DFT results

clean m-ZrO₂(-111), surface Zr atom (bonded to 6 O, and to N of the adsorbate; 0.8 Å below the adsorbate-free surface's top heavy atom; one of 2 alike) beside intact adsorbed SiH2(NHtBu)2, at a coverage of 0.75/nm² by HSE06 ΔSCF on r2SCAN+rVV10 geometries (remark: its lab check passed, but had no case like this; less sure for a transition metal in a compound) => XPS chemical shift of Zr 3d5/2 from the substrate component -0.06 eV